Simulation summary

According to r2SCAN+rVV10, Ti$_{2}$SnPtS$_{8}$ [P3m1] ((0001)-plane biaxial strain: -0.8%) has a calculated E$_{g}$ (direct) of 0.727 eV.

At the LDA level, ordered Mg$_{0.2}$Cd$_{0.4}$Hg$_{0.4}$Te [I$\bar{4}$m2] (-1% [001] uniaxial strain) (remark: doubtful: the gap is so narrow that the bands may be crossed or inverted) shows a calculated E$_{g}$ (direct) of 0.120 eV.

At the LDA level, ZnS [P4$_{2}$/mnm] shows a calculated E$_{g}$ (direct) of 1.972 eV. When ZnS (sphalerite, F-43m) is measured, the band gap is 3.54 eV (298 K).

At the r2SCAN+rVV10 level, Sr$_{2}$TeI$_{2}$ [R$\bar{3}$m] shows a calculated E$_{g}$ (direct) of 3.651 eV.

At the HSE06 level, ordered CdSe$_{0.125}$Te$_{0.875}$ [Pmm2] (fixed Hg$_{8}$SeTe$_{7}$ cell) shows a calculated E$_{g}$ (direct) of 1.390 eV.

According to HSE06@PBE, CsLuCdS3 [Cmcm] has a calculated E$_{g}$ (direct) of 3.694 eV.

At the PBEsol0 level, PbZnSe2 [I-42d] shows a calculated E$_{g}$ (direct) of 2.472 eV.

According to HSE06+D3, Ga6TeSe2S3 [P3m1] (+1.5% uniaxial strain along [1-100], other dimensions held) has a calculated E$_{g}$ (direct) of 0.779 eV, an E(ε) − E(0) of 1.749 meV atom⁻¹ and a uniaxial tensile stress (negative in compression) of 1.486 GPa.

At the evGW0@r2SCAN level, ordered Mg$_{0.25}$Zn$_{0.75}$S$_{0.25}$Te$_{0.75}$ [Amm2] (+2% [100] uniaxial strain) shows a calculated E$_{g}$ (direct) of 1.784 eV.

At the r2SCAN+D3(BJ) level, CTe$_{2}$ [Pbcn] shows a calculated E$_{g}$ (direct) of 1.047 eV.

At the HSE06 level, Ba$_{3}$HfMn$_{2}$O$_{9}$ [P$\bar{3}$m1] shows a calculated E$_{g}$ (direct) of 2.794 eV and a highest spin moment of any atom of 2.937 μB.

At the PBEsol+D3(BJ) level, Li8SnGeO8 [Amm2] shows a calculated E$_{g}$ (direct) of 3.250 eV.

At the M05-2X level, ordered PbZr$_{0.5}$Ti$_{0.5}$N$_{2}$ [P4mm] shows a calculated E$_{g}$ (direct) of 3.666 eV.

According to PBEsol, ZrSn$_{3}$O$_{8}$ [Cm] has a calculated E$_{g}$ (direct) of 2.050 eV.

At the PBEsol level, ordered Ge$_{0.25}$Si$_{0.75}$ [P3m1] shows a calculated E$_{g}$ (direct) of 0.657 eV.

According to PBEsol, SrMnSb$_{2}$ [P4/nmm] ((001)-plane biaxial strain: +0.75%) (remark: doubtful: the gap is so narrow that the bands may be crossed or inverted) has a calculated E$_{g}$ (direct) of 0.152 eV.